{"formula": "InGaZnO4:Hf (R3m, 25% substitution on the In site, [Hf] = 3.1×10²¹ cm⁻³)", "case": "crystal with Ga and Zn in separate layers, periodic array of neutral dopants, at the undoped r2SCAN lattice, no spin-orbit coupling", "xc": "r²SCAN", "remark": "not checked against measurements", "ΔEV on doping (host-core aligned) [eV]": 0.032, "spectral weight PKm(k) of the valence band edge state [%]": 98, "VBM weight on Hf [%]": 0.1, "EC(doped) − EC(undoped) with the host cores aligned [eV]": 0.107, "band-unfolding weight of the CBM state [%]": 97, "fraction of the conduction band edge state on hafnium [%]": 2.7}
{"formula": "N2 adspecies on the Si termination of Mo5Si3(110)", "xc": "rev-vdW-DF2", "ΔE_ZPE upon adsorption [eV]": 0.06, "q_ads (Bader) [e]": -0.29, "adsorption-induced work function change at a coverage of one adsorbate per 1.01 nm² [eV]": 0.04, "ω_max of the adsorbate (harmonic) [cm⁻¹]": 2114}